Calculations on Cu-site Zn (Zn$_{Cu}$) in MgCu$_{2}$SiTe$_{4}$ (I$\bar{4}$2m) (in the growth that favours it most) with r2SCAN+rVV10 with HSE06 band edges (remark: further charges may be stable) yield an E$_{f}$(q = +1, E$_{F}$ = E$_{VBM}$) of -0.10 eV and an E$_{f}$(q = 0, E$_{F}$ = E$_{VBM}$) of 1.42 eV.

Calculations on I-site Se (Se$_{I}$) in RbI$_{3}$ (Pnma) (site 4c at 0.13 0.25 0.54) with r2SCAN+rVV10 with HSE06 band edges yield an emission FWHM at 300 K for electron capture in charge state 0 of 0.43 eV.